{"formula": "trigonal NbSnS2Se2", "sg": "P-3m1", "case": "neutral S-on-Se antisite, simulation box of 24 atoms", "xc": "DFT (LDA)", "average DOS within approximately ±0.4 eV of the Fermi level [states/eV per atom]": 0.323}
{"formula": "Zr6FeSi2", "sg": "P31m", "case": "neutral Fe-on-Si antisite, 27-atom cell", "xc": "optPBE-vdW", "average DOS within approximately ±0.4 eV of the Fermi level [states/eV per atom]": 1.066}
{"formula": "cubic BaLaAl2O6", "sg": "Fm-3m", "case": "neutral La vacancy, simulation box of 40 atoms", "xc": "MS-B86bl", "average DOS within approximately ±0.4 eV of the Fermi level [states/eV per atom]": 0.749}
{"formula": "rhombohedral Zr3O", "sg": "R-3c", "xc": "HISS", "average DOS within approximately ±0.4 eV of the Fermi level [states/eV per atom]": 0.299}
{"formula": "trigonal Mg3RuZn8", "sg": "P3m1", "xc": "r²SCAN+SOC", "average DOS within approximately ±0.4 eV of the Fermi level [states/eV per atom]": 0.235}
{"formula": "cubic TiCu5", "sg": "F-43m", "case": "neutral Ti-on-Cu antisite (16-fold site), simulation box of 24 atoms", "xc": "DFT (LDA)", "average DOS within approximately ±0.4 eV of the Fermi level [states/eV per atom]": 0.877}
{"formula": "tetragonal La8Sn5Te", "sg": "I-4", "case": "neutral Sn-on-La antisite (site 1 of 2), simulation box of 28 atoms", "xc": "HISS", "average DOS within approximately ±0.4 eV of the Fermi level [states/eV per atom]": 0.536}
{"formula": "orthorhombic Ta2Ni2GeSi", "sg": "Pmc21", "case": "Ga-on-Si substitution, site fraction 1/4", "xc": "DFT-HSE06", "average DOS within approximately ±0.4 eV of the Fermi level [states/eV per atom]": 0.404}
{"formula": "GdAgSi", "sg": "P-62m", "xc": "DFT-HSE06", "average DOS within approximately ±0.4 eV of the Fermi level [states/eV per atom]": 0.144, "spin polarisation near the Fermi level [%]": 1.81, "maximum site-projected spin moment [μB]": 7.087}
{"formula": "ZrPtSe2Te2", "sg": "P3m1", "case": "Sb substituting for Se (next to 3 Zr), 1 in 8", "xc": "rVV10", "average DOS within approximately ±0.4 eV of the Fermi level [states/eV per atom]": 0.270}
{"formula": "CaPt4P2", "sg": "P42/mnm", "xc": "HISS", "average DOS within approximately ±0.4 eV of the Fermi level [states/eV per atom]": 0.361}
{"formula": "monoclinic Au5Ag6Ga", "sg": "C2/m", "case": "neutral Ag-on-Au antisite (next to 6 Ag, 4 Au and 2 Ga), simulation box of 36 atoms", "xc": "SOGGA", "average DOS within approximately ±0.4 eV of the Fermi level [states/eV per atom]": 0.294}